[PBEsol on HSE06 geometries] m-zirconium oxide, C–Si defect pair (CO–SiZr), charge +3, spin 1/2, on the O site with 3 Zr at a mean 2.09 Å, about C1 symmetry, nucleus: Zr with 7 O at 2.03 to 2.35 Å, 3.37 Å from the atom with the most spin (remark: the isotropic part is numerically unsure by about 3 MHz; the isotropic part lacks core polarization): ⁹¹Zr isotropic hyperfine coupling constant = -6.18 MHz
[r²SCAN on HSE06 geometries] ordered Hf0.5Zr0.5O2 (#7), Sr–vacancy defect pair (SrHf–VO), polar orthorhombic phase, Hf and Zr in alternate (001) planes, charge -1, spin 1/2, on the O site with 2 Hf and 1 Zr at a mean 2.11 Å, about C1 symmetry, nucleus: Zr with 6 O at 2.03 to 2.24 Å, with the most spin (remark: the isotropic part is numerically unsure by about 3 MHz; the isotropic part lacks core polarization; in a test radical the isotropic part was over 25% off the all-electron value): ⁹¹Zr isotropic hyperfine coupling constant = -102 MHz